First-principles data

sX-LDA run on AgCo4MnSe8 (space group F-43m) finished: calculated band gap E_g = 0.0 eV
PBEsol+DMFT run on Cr2GaN (space group R3m) finished: calculated band gap E_g = 0.0 eV
DFT (PBEsol) run on NaLiCaBr4 (space group #8) finished: calculated band gap E_g = 4.4 eV
DFT (PBEsol) run on HfAu4Ga, (100)-oriented slab, film thickness ca. 7 Å, Miller indices {110} in the underlying tetragonal lattice, Ag substitution at the outermost Au positions finished: calculated band gap E_g = 0.0 eV
HSE06 hybrid DFT run on Sn8Se5S3 (space group P1) finished: calculated band gap E_g = 1.1 eV
HSE06 hybrid DFT run on ZrPd2Cu, (100)-oriented slab, ~8 Å thick ({110} of the parent tetragonal lattice) finished: calculated band gap E_g = 0.0 eV
HSE06 hybrid DFT run on Ba3SnTe4 (space group #25) finished: calculated band gap E_g = 1.5 eV
HSE06@PBE run on Ca2NBr(11-20) (space group #166), film thickness 7.3 Å finished: calculated band gap E_g = 2.1 eV
LAK run on MgHg2Te3(010) (space group #44), film thickness 13.8 Å finished: calculated band gap E_g = 1.2 eV
r2SCAN+SOC run on WRhPt(010) (space group #44), film thickness 9.7 Å finished: calculated band gap E_g = 0.0 eV
HSE06 hybrid DFT run on In2B2PAs3 (space group P-4m2) finished: calculated band gap E_g = 0.6 eV
HSE06 hybrid DFT run on BaCaAs2 (space group #189) finished: calculated band gap E_g = 0.6 eV
HSE06 hybrid DFT run on Ac4O4BrCl3 (space group I4mm) finished: calculated band gap E_g = 5.8 eV
HSE06 hybrid DFT run on NbWMo(001) (space group #12), film thickness 9.0 Å finished: calculated band gap E_g = 0.0 eV
DFT (PBEsol) run on NaAlSe2 (space group C2/c), (010) surface, 4.4 Å film finished: calculated band gap E_g = 3.0 eV
r2SCAN meta-GGA run on AlSnS2(11-20) (space group #166), film thickness 6.9 Å finished: calculated band gap E_g = 0.0 eV
BEEF-vdW run on Ni2MoGe3(110) (space group #26), film thickness 9.8 Å finished: calculated band gap E_g = 0.0 eV
HSE06 hybrid DFT run on Mn2CoZn (space group #216) finished: calculated band gap E_g = 0.0 eV
r2SCAN+rVV10 run on RuB (space group I41md), (110) surface, 7.0 Å film finished: calculated band gap E_g = 0.0 eV
HSE06 hybrid DFT run on Cs2TlMnCl6 (space group Fm-3m), (110) surface, 11.2 Å film finished: calculated band gap E_g = 0.0 eV
HSE06 hybrid DFT run on Y2PtIn(110) (space group #123), film thickness 5.0 Å finished: calculated band gap E_g = 0.0 eV
DFT (PBEsol) run on Ba3Mg2(101) (space group #123), film thickness 4.2 Å finished: calculated band gap E_g = 0.0 eV
sX-LDA run on Rb2NaRhBr6, (10-10) film, about 13 Å thick (on the ordered crystal's own axes), with Cs for the outermost Rb finished: calculated band gap E_g = 3.0 eV
HSE06 hybrid DFT run on CdZn3Te4(11-20) (space group #160), film thickness 6.5 Å finished: calculated band gap E_g = 2.4 eV